Simulation summary

| compound | space group | method | local spin moment on Fe [Bohr magnetons] |
|---|---|---|---|
| copper iron selenide (CuFeSe2) | P-42m | DFT (PBEsol) | 2.49 |